First-principles data

According to HSE06, Si on Zn's site in MgZnO2 (space group Pmc21) (an ordered alloy) (remark: this charge state isn't settled) has a d$_{min}$(Si–O), q = +2 of 1.66 Å and a magnitude of the Si displacement from its lattice site for defect charge +2 of 0.02 Å.

According to HSE06, the Si interstitial in hexagonal GeO$_2$ (remark: the guest may have taken a host atom's site; this charge state isn't settled) has a d$_{min}$(Si–O), q = +3 of 1.57 Å.